Calculated properties

With r2SCAN on r2SCAN+rVV10 geometries, we obtain for reacted Hf(MeCp)2Me(OMe) (split into C13H17HfO (on Mo and O) and CH3 (on Mo)) on half-monolayer (2×1) phase of O in triply coordinated sites on Mo(110) (adsorbed at an areal density of 0.55/nm²) (remark: other products may be lower) a work function with the adsorbate present of 3.76 eV.
With r2SCAN on r2SCAN+rVV10 geometries, we obtain for intact adsorbed Ti(OiPr)4 on bare Ir(111) (coverage 0.63 per nm²) a work function with the adsorbate present of 3.68 eV.
With r2SCAN on r2SCAN+rVV10 geometries, we obtain for intact adsorbed Hf(NEtMe)4 on bare TiN(100) (coverage 0.56 per nm²) a work function with the adsorbate present of 2.38 eV.
Calculations on the adsorbed product of the step Et* → CH2=CH2* + H* (earlier: Et is adsorbed alone) on adsorbate-free W(110) (adsorbed at an areal density of 0.88/nm²) with r2SCAN on r2SCAN+rVV10 geometries (remark: the product may have lower forms) yield a work function with the adsorbate present of 4.40 eV.
Calculations on the adsorbed product of the step MoOCl4 → MoOCl3* + Cl* on adsorbate-free Rh(111) (adsorbed at an areal density of 1.01/nm²) with r2SCAN on r2SCAN+rVV10 geometries (remark: the product may have lower forms) yield a work function with the adsorbate present of 5.26 eV.
Calculations on the adsorbed product of the step BH3 → BH2* + H* on adsorbate-free Ta(110) (adsorbed at an areal density of 0.81/nm²) with r2SCAN on r2SCAN+rVV10 geometries (remark: the product may have lower forms) yield a work function with the adsorbate present of 4.75 eV.
With r2SCAN on r2SCAN+rVV10 geometries, we obtain for intact adsorbed benzaldehyde on Ru(0001) slab with H adatoms in threefold fcc sites at full monolayer coverage (adsorbed at an areal density of 0.99/nm²) a work function with the adsorbate present of 4.81 eV.
Calculations on reacted AlEt3 (split into C2H5Al (on Pt) and 2 × C2H5 (on Pt)) on adsorbate-free Pt(111) (adsorbed at an areal density of 0.94/nm²) with r2SCAN on r2SCAN+rVV10 geometries (remark: other products may be lower) yield a work function with the adsorbate present of 4.69 eV.